Simulation summary

crystal, symmetry, case, method, remark, result
Ta2MoMnRu2, I4mm, -, MACE-MPA-0 (machine-learned potential), -, incompressibility 223 GPa
Mg3ZrPt2, "Pmc21, #26", "(110) facet, 3.7 Å film", PBEsol, -, electron work function 3.89 eV
La6Sb2AsTe3, "P-1, #2", "neutral antisite As on the Sb sublattice, 36-atom cell", LDA, -, electronic DOS in a window of about ±0.4 eV centered on the Fermi energy 0.400 states/eV per atom
Y5Si3, "P63/mcm, #193", "Zr replacing Y (8-fold site), 1 in 20", PET-OMAD-S (machine-learned potential), -, ΔE_sub 0.09 eV
BaCoSi2, Pmmn, "(100) surface, 7.7 Å film", r2SCAN+rVV10, -, electron work function 2.92 eV
ZnSiSb2, "I-42d, #122", "(110) facet, 8.5 Å film", MS1, -, theoretical minimum direct band gap 0.633 eV
MgIrGe, "P-62m, #189", "Al replacing Ge (next to 3 Ir and 6 Mg), 1 in 9", SevenNet-0 (machine-learned potential), -, ΔE_sub -0.22 eV
Ba2Ag3In4Ga, "P-4m2, #115", -, HSE06, -, electronic DOS in a window of about ±0.4 eV centered on the Fermi energy 0.468 states/eV per atom
HfCu4Zn4, "I4/mmm, #139", "In replacing Zn, 1 in 12", LDA, -, electronic DOS in a window of about ±0.4 eV centered on the Fermi energy 0.333 states/eV per atom
Mg2FeTaO6, "R3, #146", "neutral Ta-site vacancy, 40-atom cell", r2SCAN+rVV10, not the ground state, theoretical width of the largest electronic gap close to EF 0.724 eV; theoretical ε(lowest unoccupied) − ε(highest occupied) 0.000 eV
GeSi5, "P-6m2, #187", "Ga replacing Si (site 2 of 5), 1 in 40", WC, doubtful: it includes the strain energy of another functional's geometry, ΔE_sub 0.33 eV
Pt2PdNi4, "R3m, #160", -, PET-OMat-S (machine-learned potential), -, Voigt–Reuss–Hill shear modulus 77.88 GPa; E_Hill 207.3 GPa; elastic stiffness constant C11 337.8 GPa; elastic stiffness constant C12 155.8 GPa; elastic stiffness constant C13 131.0 GPa; elastic stiffness constant C33 327.0 GPa